Simulation summary

Formula & Space group & Case & Theory & Result \\
\hline
AlGaN$_{4}$Sc$_{2}$ & Cm & (001) in-plane biaxial strain of -4.5% & PBE & strain-induced change in total energy 54.91 meV/atom; mean in-plane stress (negative in compression) -17.10 GPa \\
GeN$_{8}$Si$_{3}$Sn$_{2}$ & Pm & under uniaxial strain of -3.6% in the [001] direction & PBE & strain-induced change in total energy 8.868 meV/atom; uniaxial stress σ (positive in tension) -5.623 GPa \\
Al$_{3}$GaN$_{4}$ & Cm & (001) in-plane biaxial strain of +2.4% & PET-OMat-S+D3(BJ) (machine-learned potential) & strain-induced change in total energy 14.25 meV/atom; mean in-plane stress (negative in compression) 8.612 GPa \\
Hf$_{2}$Se$_{6}$Zr & P$\bar{3}$m1 & (0001) in-plane biaxial strain of -0.8% & SevenNet-0+D3(BJ) (machine-learned potential) & strain-induced change in total energy 1.171 meV/atom; mean in-plane stress (negative in compression) -0.975 GPa \\
Al$_{2}$GaO$_{6}$Sc & R3 & (0001) in-plane biaxial strain of +3% & CHGNet 0.3.0 (machine-learned potential) & strain-induced change in total energy 19.66 meV/atom; mean in-plane stress (negative in compression) 10.67 GPa \\
Mg$_{10}$PbZn & P$\bar{6}$2m & (0001) in-plane biaxial strain of +1.5% & SevenNet-0 (machine-learned potential) & strain-induced change in total energy 1.204 meV/atom; mean in-plane stress (negative in compression) 0.583 GPa \\
Ge$_{4}$HfN$_{8}$Si & R3m & +1.6% biaxial (10$\bar{1}$0) strain at constant perpendicular cell length & SevenNet-0 (machine-learned potential) & strain-induced change in total energy 8.489 meV/atom; mean in-plane stress (negative in compression) 7.762 GPa \\
WC-type CMo & - & under uniaxial strain of +1% in the [0001] direction & MACE-MPA-0 (machine-learned potential) & strain-induced change in total energy 1.868 meV/atom; uniaxial stress σ (positive in tension) 5.857 GPa \\